- zinc yttrium gallium silicide Zn2Y6Ga3Si (I4mm, no. 107), constrained to the Mg2Y6Ga3Si lattice: DFT-r2SCAN lowest zone-center optical phonon frequency (negative if imaginary) 66.72 cm⁻¹